DFT results

The (10-14) surface of rhombohedral AgBiSe2 [R-3m] (ending in AgBiSe2 over AgBiSe2, from the bulk band edges) was studied in DFT (r2SCAN), where its EA equals 4.03 eV.